Simulation summary

Compound & System & Functional & Remark & E_desorption [eV] \\
\hline
otherwise clean AlAs(001)-c(4×4)β & reaction Cl* → Cl(g) (desorption of a radical) at a surface As atom, a neighbouring As bears nothing, the dimer is the middle one of its block, 1.28 nm² cell & RPBE//r2SCAN+rVV10 & not checked against measurements; includes a rearrangement of the surface; the surface rearranged as it relaxed & 1.57 \\